DFT results

[HSE06] wurtzite AlN, Be dopant on an Al site, charge 0, spin 1/2, about C3v symmetry, nucleus: Al with 4 N at 1.87 to 1.90 Å, 1.89 Å from the atom with the most spin, mean of 3 alike: quadrupole coupling constant C_Q(²⁷Al) = 4.95 MHz, η_Q = 0.27, site spin magnetisation (Voronoi-cell integration) = -0.002 electrons, s-orbital spin population in the atom's PAW sphere = -0.003 electrons, p-projected spin magnetization within the atom's PAW sphere = -0.005 electrons, integrated d spin density inside the atomic PAW sphere = 0.004 electrons
[r²SCAN on HSE06 geometries] alpha-Al2O3 (R-3c), Ga on Al's site next to Hf on Al's site, charge 0, spin 1/2, about C3 symmetry, nucleus: Al with 6 O at 1.80 to 2.00 Å, 3.79 Å from the atom with the most spin, mean of 3 alike (remark: this charge is never the stable one): quadrupole coupling constant C_Q(²⁷Al) = -4.80 MHz, site spin magnetisation (Voronoi-cell integration) = 0.003 electrons
[DD-PBE0 on HSE06 geometries] HfSiO4 (I41/amd), Al on Si's site next to P on Si's site, charge -1, spin 1/2, about C1 symmetry, nucleus: Al with 4 O at 1.72 to 1.73 Å, part of the defect, 3.75 Å from the atom with the most spin (remark: this charge is never the stable one): quadrupole coupling constant C_Q(²⁷Al) = -9.74 MHz, site spin magnetisation (Voronoi-cell integration) = 0.000 electrons